According to r2SCAN+rVV10, BaPtAuSb2 (P21/m) has a number of electrons in occupied 5s states per Sb atom of 1.8, an occupied Sb 5s band center relative to the Fermi level of -9.64 eV, a number of electrons in occupied 5p states per Sb atom of 3.7 and an occupied Sb 5p band center relative to the Fermi level of -3.53 eV.